compound & symmetry & functional & direct-transition absorption onset at α = 1 × 10⁴ cm⁻¹ [eV] & computed optical absorption onset relative to E$_g$ [eV] & direct-transition absorption onset at α = 10 × 10⁴ cm⁻¹ [eV] & direct contribution to the absorption coefficient at 589 nm [per μm] & theoretical maximum power conversion efficiency of a 0.5 μm thick solar cell from direct absorption [%] \\
\hline
YAgMo$_2$O$_8$ & C2/m & r2SCAN shifted to the HSE06 gap & 3.97 & 0.29 & 4.28 & 0.00 & 0.1 \\